Simulation summary

According to HSE06-D3(BJ)//r2SCAN+rVV10 with a CCSD(T) cluster correction, the reaction O-InMe2* + H2O2 → O-InMe(OMe)* + H2O (oxidant's insertion; following O-H* + InMe3 → O-InMe2* + CH4; the grafted In is bonded to one O and one OH of the surface) on α-cristobalite SiO2(101) at a hydroxyl coverage of 4.9 nm⁻² (one OH per silanol Si) (1.63 nm² cell) (remark: not checked against measurements; other bonds change too) has an energy of the separated products relative to the separated reactants of -2.85 eV, a net energy change for adsorption plus surface reaction, starting from separated reactants and excluding product desorption of -3.37 eV and an energy cost of releasing the product molecule from the surface into the gas phase of 0.52 eV.
According to rev-vdW-DF2, CH2* → CH* + H* on the Al-terminated Ni2Al3(10-11) surface (remark: not checked against measurements) has a reaction energy with each species adsorbed separately of -0.58 eV.
According to r2SCAN+rVV10, the reaction Al-O + HCl → Al-Cl + H-O of one molecule with one Al-O bond in non-crystalline Zr2Al2O7 (at one 1.83 Å bond picked for a low product, with the attacked Al bonded to 5 O, and the leaving O to 2 Al and 1 Zr at angles of 111° and 127° to the bond) (remark: this method missed its lab check on reaction energies; a learned potential made the glass; other bonds change too; the search is unsure in glasses with a metal; the molecule splits at another bond first; the attacked bond doesn't fully break) has a reaction energy ΔE referenced to the isolated molecule and the bare glass, negative if favorable of -0.12 eV.
According to r2SCAN+rVV10//rev-vdW-DF2, the reaction Hf(CH3O)(MeCp)2(CH3)* + H* → Hf(MeCp)2(CH3)* + CH3OH* on Si-terminated HfSi(210) (axes b < c < a) (remark: this method puts whole depositions too far uphill) has a reaction energy with each species adsorbed separately of 0.55 eV.
At the rev-vdW-DF2 level, the reaction Ni(tmeda)Cl* + AlH(CH3)2Cl* → Ni(tmeda)(CH3)Cl* + AlH(CH3)Cl* on Al-terminated NiAl(100) (tmeda: tetramethylethylenediamine) (remark: this method puts whole depositions too far uphill; a bond is so stretched that an adsorbate may be little more than its pieces) shows a reaction energy with each species adsorbed separately of 0.80 eV.
At the optB88-vdW//rev-vdW-DF2 level, the Si3H8* + Cl* → SiH3SiH2SiH2* + HCl* step on Ni/Si-terminated NiSi(010) in the b < a < c axis setting (remark: not checked against measurements; an adsorbate has partly split) shows a reaction energy with each species adsorbed separately of 0.63 eV.
At the optB88-vdW//rev-vdW-DF2 level, the reaction Al(N(CH3)2)(CH3)* → Al(CH3)* + N(CH3)2* on Al-terminated D023-ZrAl3(110) (remark: this method puts whole depositions too far uphill) shows a reaction energy with each species adsorbed separately of -0.02 eV.
According to rev-vdW-DF2//r2SCAN+rVV10, the ligand transfer F* + AlCl(CH3)2 → CH3* + AlFCl(CH3), which hands CH3 to a top Ti atom (originally bonded to 4 O and 2 F) on fluorinated anatase TiO2(101) (10.3 F nm⁻²) (1.16 nm² cell) (remark: not checked against measurements) has a net reaction energy including product desorption, relative to the separated reactants of 0.02 eV, an energy change from the separated reactants to the products as adsorbed, desorption not included of -0.49 eV and a reaction energy of the product desorption step of 0.52 eV.